Task: estimate the r²SCAN+rVV10 result for a surface Ni atom (bonded to 5 Si, and to Sn of the adsorbate; level with the adsorbate-free surface's top heavy atom) beside intact adsorbed Sn(NMe2)4 on clean (010)-oriented NiSi surface (Pnma convention, b shorter than a and c) (coverage 0.44 per nm²) (remark: the thin slab distorts; the surface is metastable, as it has a lower form; at best metastable, as a reacted form is lower).
Answer: shortest Ni–Si bond 2.28 Å, longest Ni–Si bond 2.52 Å and r(Ni_surf–Sn_ads) 2.90 Å